According to DFT-r2SCAN, the (130) surface of Li5Ag5Sc6In4O20 (C2/m) has an ionization potential (IP) of 5.36 eV. At the DFT-r2SCAN level, the B3AsP2 (010) surface (Cc) shows an ionization potential (IP) of 5.57 eV. At the DFT-r2SCAN level, Al2Te2O9 (R-3c) shows a net magnetic moment μ of 0.00 μ_B/atom. At the RPBE level, the (101) surface of LiNiCuZnSb2 (I212121) (remark: relaxed again to a volume 8% larger than its try's) shows a hydrogen adsorption energy calculated with the RPBE functional of -0.04 eV. According to r2SCAN+U, Y11MnW12O48 (P2/m) (remark: the magnetic order is undecided) has a net magnetic moment μ of 0.11 μ_B/atom. According to DFT-r2SCAN, the Sr5V3O12I (11-22) surface (P63/m) (remark: perhaps lowered by a distortion) has a surface energy per unit area of 0.63 J/m². At the DFT-r2SCAN level, Fe2NiPt2Cu (Fdd2) shows a formation energy from the elements of -0.21 eV per atom. According to DFT-r2SCAN, Sc6HfNb5O24 (P-1) has a bulk modulus K of 148 GPa. At the r2SCAN+rVV10 level, the LaBr2Cl (10-1) surface (P21/m) shows a surface energy per unit area of 0.26 J/m². According to r2SCANh, AuInGa14O24 (P1) has a bandgap calculated with spin–orbit coupling (SOC) of 2.28 eV, a crystallographic density D_x of 6.37 g cm⁻³ and an E_hull (compound itself excluded from the hull) of 51 meV atom⁻¹. According to r2SCAN+rVV10, CsBaAu2Sb2 (P-3m1) has a bulk modulus K of 40 GPa. At the r2SCAN+rVV10 level, Sr3SnI2 (Immm) shows a net magnetic moment μ of 0.00 μ_B/atom. At the DFT-r2SCAN level, Hf4As8O27 (P21) shows a self-trapped electron level depth of 3.07 eV, a self-trapping energy of the electron polaron of 1.57 eV and an electron self-trapping energy at a metal or metalloid site of 1.57 eV. At the DFT-HSE06 level, Sn2SeS (P21/m) shows a calculated E_g (direct) of 1.41 eV and a bandgap calculated with spin–orbit coupling (SOC) of 0.93 eV. At the a learned potential (on structures that it relaxed and DFT didn't) level, CaCdNb2O7 (Ima2) (ion: O, by: vacancy, directions: 1) shows a diffusion barrier of oxygen vacancies along the easiest route, computed with a machine-learning force field (MLFF) of 0.92 eV. According to DFT-HSE06, SrCu7Mn4GaGe3Se16 (P1) has a V/N of 23.7 Å³ per atom. According to HSE06 with spin-orbit coupling where it matters, at 300 K, Be4TeS3 (Pmn21) has a density of states effective mass of holes calculated with the HSE06 hybrid functional of 0.73 m_e. At the r2SCAN+rVV10 level, (As4S6)(S8)3 (R3) shows a net magnetic moment μ of 0.00 μ_B/atom. At the G0W0@r2SCAN level, Rb3MgScHfO6 (P-6c2) shows a calculated G0W0 band gap of 6.49 eV. According to DFT-HSE06, ZnSn(BO3)2 (R-3) has a V/N of 9.7 Å³ per atom. At the DFT (LDA) level, Nb4MnAlSi2 (I4/mcm) (compare: mixture) shows a V_LDA of 14.82 Å³ per atom, an E_f (LDA) of -0.456 eV per atom and a maximum local magnetic moment (LDA) of 1.61 μ_B. At the DFT-r2SCAN level, Ta2Co2GaAs (I-42d) shows a net magnetic moment μ of 0.00 μ_B/atom. According to DFT-r2SCAN, the (10-10) surface of NaLu6Pt7 (R-3) has a surface energy per unit area of 1.22 J/m². At the DFT-r2SCAN level, Ta4Nb12C15 (P3m1) shows a modulus of rigidity (G) of 185 GPa and a Young modulus of 460 GPa. According to r2SCAN+D3, PtSbI (Pmmn) has a bulk modulus K of 31 GPa. At the r2SCAN+U level, monoclinic TiO shows a net magnetic moment μ of 0.00 μ_B/atom. According to DFT-r2SCAN, the ordered ScAs0.5P0.5 (10-10) surface (P63/mmc) has a surface energy per unit area of 1.06 J/m². At the DFT-r2SCAN level, LiAlTa2Nb2O12 (Cmm2) shows a V/N of 11.0 Å³ per atom. At the DFT-r2SCAN level, CaY2O4 (Pnma) shows a calculated E_g (direct) of 4.25 eV. According to G0W0 with spin-orbit coupling, NbCl4 (C2/m) has a calculated band gap E_g of 2.55 eV. According to r2SCAN+rVV10, Y2Th4SnSe12 (Pm) has a crystallographic density D_x of 7.40 g cm⁻³, an E_hull (compound itself excluded from the hull) of 63 meV atom⁻¹ and a cohesion energy of 5.53 eV per atom. Measurements on In2O3 (Ia-3) find an ionisation energy of 8.15 eV. At the DFT-r2SCAN level, the (01-12) surface of corundum-type In2O3 (R-3c) shows an ionization potential (IP) of 6.17 eV.